Simulation summary

compound, space group, system, theory, remark, result
CdZrN2, R-3m, -, GGA-PBEsol, -, bulk modulus 188 GPa
BaMg3S4, P63/mmc, -, GLLB-SC, -, electron band mass 0.86 m_e
Ti4Bi2Sb5As, Amm2, "under biaxial strain of +2.4% in the (010) plane, other dimensions fixed", PET-OMat-S (machine-learned potential), without LO-TO splitting, highest Γ-point phonon frequency 227 cm^-1
CrGe, P213, +1% biaxial strain in the (001) plane, r2SCAN meta-GGA, -, density 7.332 g/cc; average nearest-neighbor distance 2.479 Å; shortest Ge nearest-neighbour distance 2.479 Å; maximum first-shell bond length around germanium 3.002 Å; strain along the (001) plane normal -0.480 %
Au2In2Se3S, Pm, -, PBEsol+D3(BJ), doubtful: it relaxed to a cell whose proportions differ from the given one's by over 8%, formation enthalpy -0.27 eV atom⁻¹
Sc3HfZn4, P4/mmm, -, r2SCAN meta-GGA, -, electron-phonon resistivity at 300 K 34.9 uOhm cm
Ga5Al2P3Sb4, R3m, "under biaxial strain of +3% in the (0001) plane, other dimensions fixed", HSE12s+SOC, -, E(ε) − E(0) 21.27 meV atom⁻¹; mean in-plane normal stress in the tension-positive convention 4.218 GPa
BaCu2Sn2, C2/m, -, HSE06 hybrid DFT, -, volume per atom 24.7 Å³ per atom